formula & case & method & shortest bond from adsorbate Ru to surface Ru [Å] & longest Ru-C bond length within the adsorbate [Å] & longest C-C bond length within the adsorbate [Å] \\
\hline
Ru(CH2CHCHCH) on Ru(0001) with 11.8 preadsorbed O atoms per nm² & 1.02 nm² of surface per periodic cell & rev-vdW-DF2 & 2.50 & 2.31 & 1.43 \\